Calculated properties

clean TiN(100), one impact of a neutral 25 eV H atom, incident along the normal, aimed at a point 0.1 Å from the highest Ti atom, on a line that passes 0.10 Å from Ti 0.2 Å below the top and 0.10 Å from N 2.2 Å below the top, slab at 0 K / r2SCAN molecular dynamics (remark: the pseudopotentials make the closest collision's repulsion too high; one trajectory, not a mean; leaves out the loss to the electrons, which may be larger) / largest depth attained by H along the inward normal from the uppermost host atom (negative above it): -0.53 Å / distance of closest approach between the projectile and any N atom: 2.03 Å / distance of closest approach between the projectile and any Ti atom: 0.72 Å / largest kinetic energy acquired by a recoiling Ti atom of the target: 1.60 eV / largest kinetic energy acquired by a recoiling N atom of the target: 0.16 eV
α-cristobalite SiO2(101) with a single-silanol density of 4.9 nm⁻², band of the Si-O stretch of O bonded to Hf and Si (one mode per cell) at the reacting site after the step Hf-O-H* + GaMe3 → Hf-O-GaMe2* + CH4 (earlier: HfCl4 binds at O-H and loses Cl as HCl, then H2O replaces the grafted group's Cl with OH, releasing HCl (three times)), lateral cell size 1.6 nm² / r2SCAN+rVV10 (remark: not checked against measurements; the product may have lower forms) / infrared band strength per cell for out-of-plane polarisation: 200 km/mol
fluorinated anatase TiO2(101) with 5.2 terminal and 5.2 bridging F per nm², after replacement of 2.6 O per nm² by 2 F each, reaction O(surface) + F2(g) → 2 F(surface) + 1/2 O2(g), lateral cell area of 1.16 nm² / RPBE//r2SCAN+rVV10 (remark: not checked against measurements; a rebuilt layer, which a real surface needn't reach) / average reaction energy from zero to this coverage: -3.75 eV
Si-I, substitutional Ir impurity, net spin moment: 0 μB for charge +1, 1 μB for charge 0 / HISS (remark: such values missed their lab check) / structural relaxation energy of the q = +1 state from the atomic positions of the q = 0 state: 0.16 eV / Huang–Rhys factor on the q = +1 potential energy surface, starting from the q = 0 structure: 9.6 / ħω_eff, charge state q = +1, along the +1/0 configuration coordinate: 17 meV / structural relaxation energy of the q = 0 state from the atomic positions of the q = +1 state: 0.17 eV / Huang–Rhys factor on the q = 0 potential energy surface, starting from the q = +1 structure: 9.7 / ħω_eff, charge state q = 0, along the +1/0 configuration coordinate: 17 meV
a single Ag adatom on bare monoclinic ZrO2(-111) / r2SCAN+rVV10 / d_min(adatom–O) at the lowest-energy adsorption site: 2.27 Å / elevation above the unadsorbed surface's outermost atom at the energetically lowest site: 1.16 Å / atoms-in-molecules (AIM) charge at the lowest-energy site: 0.05 e / Hirshfeld spin moment (absolute value) of the adsorbed atom at its global-minimum adsorption site: 0.61 μB
hexagonal La2O3 (#164), Bi-for-La substitution, net spin moment: 1 μB for charge -1, 0 μB for charge -2 / DD-r2SCAN (remark: one charge is never the lowest (negative U); the same atoms are lower as another defect; the host also self-traps holes; such values missed their lab check) / vertical transition energy for radiative hole capture, initial charge state -2: 3.05 eV / vertical excitation energy from the VBM to the defect level, initial charge state -1: 5.47 eV
amorphous In-Ga-Zn oxide (In:Ga:Zn = 5:1:6), In atom (bonded to 6 O; 3.24 Å from the defect) at an O vacancy with one H 3.3 Å away (charge -1; as H on metal; the missing O was bonded to 2 In and 2 Zn; the metals nearest to the vacant site are In at 1.6 Å, Zn at 1.8 Å, Zn at 2.0 Å, Zn at 2.3 Å and Zn at 3.6 Å) / r²SCAN (remark: such values missed their lab check, which had only other elements; a learned potential made the glass; it may ionize in a larger cell; metals trap two of the electrons, and in HSE06 such forms are almost never as stable as charge +1) / quadrupole coupling constant C_Q of ¹¹⁵In: -129 MHz / quadrupolar asymmetry parameter ηQ: 0.44
alpha-Al2O3 (R-3c), Na on Al's site, net spin 3 μB at charge +1 and 2 μB at charge 0 / DD-r2SCAN + one-dimensional multiphonon theory with HSE06 coupling (remark: the spin is unsure; from an extrapolated curve; such values missed their lab check badly, and real capture can be far faster) / hole capture cross-section σp at 300 K via direct multiphonon emission, defect charge q = 0 before capture: 2.3e-15 cm²
amorphous In-Ga-Zn oxide (In:Ga:Zn = 1:2:1), O atom (bonded to 3 In and 1 Ga; 3.82 Å from the defect) at an O vacancy with one H 3.9 Å away (charge -1; as H on metal; the missing O was bonded to 2 Ga and 1 Zn; the metals nearest to the vacant site are Ga at 1.3 Å, Ga at 2.1 Å, In at 2.1 Å, Ga at 3.3 Å and Ga at 3.4 Å) / HSE06 on r2SCAN geometries (remark: such values missed their lab check; a learned potential made the glass; metals trap two of the electrons, and in HSE06 such forms are almost never as stable as charge +1) / electric quadrupole coupling constant C_Q of the O-17 nucleus: 1.69 MHz
a-GeSe2, reaction Ge-Se + HCl → Ge-Cl + H-Se of one molecule with one Ge-Se bond, attack on Ge bonded to 4 Se, cleaving one typical 2.38 Å bond to Se that bridges 2 Ge at 80° / r2SCAN+rVV10 (remark: not checked against measurements; a learned potential made the glass) / pre-reaction complex (PRC) formation energy from the free gas molecule and the empty glass host: -0.42 eV
zinc-blende ZnS, Sc-for-Zn substitution, lowest-energy configuration for each charge state / DD-r2SCAN (remark: not checked against measurements) / P_min (q = 0), lowest principal value of the elastic dipole tensor Pij (P > 0 for expansion): 5.7 eV / P2 (q = 0), elastic dipole tensor eigenvalue with P1 ≤ P2 ≤ P3 (positive for expansion): 5.7 eV / elastic dipole tensor, max. principal value (q = 0, > 0 for expansion): 7.0 eV
(Zn, Ge)-codoped w-GaN with Zn on 8.33% and Ge on 8.33% of cation sites, fully relaxed, one Ga40Zn4Ge4N48 SQS, uniform switching through the layered hexagonal (P6_3/mmc) structure / HSE06 on r2SCAN+rVV10 geometries / theoretical band-gap energy (at the transition state): 2.44 eV